| Compound | System | Method | Remark | Segregation energy ΔE_seg from a bulk Mo substitutional site (negative if bound) [eV] |
|---|---|---|---|---|
| Mn-decorated bcc Mo Σ3(110) twist GB | segregation site: most compressed Mo, boundary area per solute atom = 0.84 nm² | r2SCAN | this method missed its lab check | 0.09 |